DFT results

DFT (LDA) gives the (110) face of Ir3VTi2 (P4/mmm) (slab thickness = 8.0 Å) (remark: doubtful: it includes the strain energy of another functional's geometry) a specific surface energy of 3.03 J m-2.
DFT-PBEsol gives a neutral Xe interstitial (Xe_i) in Zn2PdF6 (P-31m) (27-atom simulation cell) (remark: doubtful: a missing or small moment may come from starting with too little spin, or none) a DOS near E_F (about ±0.4 eV) of 0.205 states/eV per atom.
hybrid DFT (HSE06) gives an In substitutional on Mg (InMg) (site 2 of 4) in ordered Mg0.875Zn0.125O (R-3m) (14.3% In doping) a calculated E_LUMO − E_HOMO of 0.000 eV.
hybrid DFT (HSE06) gives the (100) face of K3OBr (P4/mbm) (slab thickness = 18.2 Å) a CBM depth below vacuum of 0.71 eV.